Calculated properties

Formula  System  Method  Remark  Result
baddeleyite-type hafnium(IV) oxide  Ir incorporated on the Hf sublattice, charge +2, spin 3/2, about C1 symmetry, nucleus: O with 1 Ir at 1.86 Å and 2 Hf at 2.17 to 2.23 Å, 1.86 Å from the atom with the most spin  HSE06  the ground state is unsure  ¹⁷O isotropic hyperfine coupling constant -8.85 MHz; uniaxial hyperfine constant b of the oxygen-17 nucleus (A∥ = a + 2b) 8.66 MHz; electric quadrupole interaction constant eQV_zz/h of O-17 -5.41 MHz; η 0.11; spin density integrated over the atom's Voronoi cell 0.291 electrons; s contribution to the site's PAW-sphere spin magnetisation 0.005 electrons
theta-aluminum(III) oxide  Si incorporated on the Al sublattice complexed with a H interstitial, charge +1, spin 1/2, on the Al site with 4 O at a mean 1.77 Å, about C1 symmetry, nucleus: O with 3 Al at 1.76 to 1.86 Å, 2.27 Å from the atom with the most spin  r²SCAN on HSE06 geometries  this charge is never the stable one; in a test radical the isotropic part was over 25% off the all-electron value  ¹⁷O isotropic hyperfine coupling constant -29.8 MHz; uniaxial hyperfine constant b of the oxygen-17 nucleus (A∥ = a + 2b) -5.63 MHz